Calculated properties

Crystal; Space group; Case; observed; Method; Remark; Surface formation energy [J/m²]
costibite CoSbS (100); Pmn2_1; 3.6 Å thick; -; DFT-PBE; -; 0.65
IrRu (11-20); P-6m2; 5.4 Å thick; -; DFT-PBEsol; -; 3.72
MoAs2 (100); C2/m; 11.9 Å thick; -; MACE-MPA-0 (machine-learned potential); -; 1.38
AlSb (110); -; 15.2 Å thick; -; MACE-MPA-0+D3(BJ) (machine-learned potential); -; 0.74
AlTlPAs (11-20); P3m1; 8.2 Å thick; -; optB88-vdW; doubtful: it includes the strain energy of another functional's geometry; 0.58
RuGe (110); Pm-3m; 10.6 Å thick; -; rev-vdW-DF2; doubtful: it includes the strain energy of another functional's geometry; 1.37
MoTiN2 (11-20); P-6m2; 7.0 Å thick; -; RPBE; -; 1.26
FeNiB2; P21/m; (010) surface, 6.0 Å film; -; MACE-MPA-0 (machine-learned potential); -; 2.52
Ta2NbC3; I4/mmm; (001) surface, 13.4 Å film; -; PW91; doubtful: it includes the strain energy of another functional's geometry; 1.41
TiO2; Pnma; (001) surface, 13.5 Å film; TiO2 (rutile, P42/mnm): mean surface energy 2.2 J/m² (surface enthalpy); rigid-ion Morse (force field); doubtful; 0.76
α-Sr2VO4; I4/mmm; (001) surface, 12.6 Å film; -; DFT-r2SCAN; -; 0.73
HfIn2MgO6 (11-20); P-3m1; 7.0 Å thick; -; DFT-r2SCAN; -; 0.91
L12 MnNi3; Pm-3m; (111) surface, 4.0 Å film; -; DFT-PBEsol; -; 2.38
PbSc2 (10-10); P6_3/mmc; 4.4 Å thick; -; DFT (LDA); doubtful: it includes the strain energy of another functional's geometry; 1.35
PdNi; R-3m; (10-10) surface, 3.8 Å film; -; DFT-PBEsol; -; 2.09
LaCN2Cl (010); P2_1/m; 4.0 Å thick; -; SevenNet-0 (machine-learned potential); -; 0.31
Cu3Sn; P63/mmc; (0001) surface, 6.5 Å film; -; MACE-MPA-0 (machine-learned potential); -; 0.82
zircon-type HfSiO4 (110); -; 7.0 Å thick; -; DFT-PBEsol; -; 1.38
θ-Al2O3 (100); C2/m; 17.2 Å thick; Al2O3 (phase not stated): mean surface energy 0.905 J/m² (polycrystal); DFT-PBEsol; -; 0.77
Al2In3P2As3 (11-20); R3m; 4.1 Å thick; -; DFT-PBEsol; -; 0.56
Li4SrCTe (11-20); R3m; 4.3 Å thick; -; DFT-PBEsol; doubtful: it includes the strain energy of another functional's geometry; 0.35
1T-RhTe2 (10-10); -; 10.2 Å thick; -; DFT-PBE; doubtful: it includes the strain energy of another functional's geometry; 0.66
ThNi2P2; P4/nmm; (100) surface, 10.2 Å film; -; MACE-MPA-0 (machine-learned potential); -; 1.16
In3PAsSb (100); Imm2; 4.4 Å thick; -; DFT-PBE; -; 0.35